| Crystal | Space group | Theory | Remark | Excess enthalpy over a mechanical mixture of Pmc21 Cu2ZnSnS4 and Pmc21 Ag2ZnSnS4 [meV per atom] |
|---|---|---|---|---|
| Cu3AgZn2Sn2S8 | P1, No. 1 | DFT (LDA) | doubtful: it includes the strain energy of another functional's geometry | 3.151 |
| CuAgZnSnS4 | P2_1, No. 4 | PBEsol+D3 | doubtful: it includes the strain energy of another functional's geometry | -7.972 |